Computed values

Task: estimate the DFT-r2SCAN result for Rh4CrMg3 (space group P4/mmm, No. 123).
Answer: average QTAIM atomic volume of Mg 5.0 Å3, average QTAIM atomic volume of Cr 10.7 Å3 and average QTAIM atomic volume of Rh 22.3 Å3

Q: What does r2SCAN+rVV10 give for KSrVSe4 (space group P21/m)?
A: The average QTAIM atomic volume of K is 21.8 Å3, the average QTAIM atomic volume of Sr is 19.5 Å3, the average QTAIM atomic volume of V is 10.6 Å3 and the average QTAIM atomic volume of Se is 37.9 Å3.